Simulation summary

ωB97M-V/SMD//B3LYP-D4 with no outer waters gives [Ti(C₂H₃O₃)(OH)(H₂O)₄]2+ in water (octahedral, singlet, ligand bound by 1 alcohol O, protonated at carboxyl O; ligand, in any protonation state: glycolate) a Wiberg bond order from Ti to the ligand's alcohol O of 1.19, a Ti-OH bond order (Wiberg) of 1.17, a lowest Ti–O(H2O) WBI of 0.32 and a WBI_max(Ti–OH₂) of 0.45.